DFT results

When the (010) surface of In1 N2 Sc1 (Pmc2₁) (thickness t = 6.1 Å) is calculated with hybrid DFT (HSE06), the calculated smallest direct gap is 2.720 eV.
We ran DFT-LDA on Ag1 Bi2 Pt1 (P3̄m1) and found that its density of states within about 0.4 eV of the Fermi energy is 0.389 states/eV per atom.
We ran DFT (r2SCAN) on the (001) surface of Si1 Sn1 (I2₁3) (H-passivated thin film, t = 14.3 Å) and found that its z_max − z_min of the non-H nuclei in the slab is 12.60 Å and its shortest distance between non-H atoms is 2.392 Å.
When the (110) surface of Mg1 Sr2 Zn1 (P4/mmm) (thickness t = 5.5 Å) is calculated with DFT (r2SCAN) (remark: doubtful), the density of states within about 0.2 eV of the Fermi energy is 0.880 states/eV per atom.
We ran DFT (PBEsol) on As on the S site (site 2 of 6) in Cd5 Mg1 S6 (P3m1) (1 out of 18) and found that its substitution energy E_sub is 2.4 eV.
When Br4 Cl2 K1 Mg1 Sb1 (C2) is calculated with WC (remark: doubtful), the harmonic average of the effective mass of holes over crystal directions is 3.150 m₀.
When a free-standing 2D crystal of Nb1 Te4 Zr1 (C2/m) (1L) is calculated with rVV10, the density of states within about 0.2 eV of the Fermi energy is 0.626 states/eV per atom.
When Ge on the As site (site 1 of 2) in Ag1 As5 Ba8 (I4̄) (Ge doping level: 5%) is calculated with hybrid DFT (HSE06) (remark: doubtful), the calculated widest gap in the density of states around EF is 0.764 eV.